DFT results

We ran RPBE on the coincidence interface of Mo(110) with Ti(0001) (heterointerface cell of 15:14 surface cells at 0.4°, Ti lattice strained to fit by 1.4% and -0.6%) (remark: not checked against measurements; an idealized interface; the partner has distorted) and found that its work of cleaving inside the Mo, leaving its interfacial layer attached is 5.01 J/m².
When the coincidence interface of Mo(110) with Si-terminated 3C-SiC(111) (6:5 supercell match, relative rotation 19.5°, with the strain (2.3% and 0.2%) applied to SiC) is calculated with r2SCAN (remark: not checked against measurements; an idealized interface; its electronic or magnetic state is unsure), the work of cleaving inside the Mo, leaving its interfacial layer attached is 5.89 J/m².
When the coincidence interface of Mo(110) with two sheets of graphene (matched at 16:22 surface cells, rotated by 6.2°, graphene strained by -0.1% and -2.6%) is calculated with r2SCAN (remark: not checked against measurements; an idealized interface; a lower structure may exist), the work of cleaving inside the Mo, leaving its interfacial layer attached is 6.02 J/m².
When the coincidence interface of Mo(110) with β-Si3N4(0001) (15:2 supercell match, relative rotation 19.5°, with the strain (3.6% and 1.5%) applied to Si3N4) is calculated with PBEsol (remark: not checked against measurements; an idealized interface; the partner is strained, as a thick film wouldn't be; a lower structure may exist), the work of cleaving inside the Mo, leaving its interfacial layer attached is 6.08 J/m².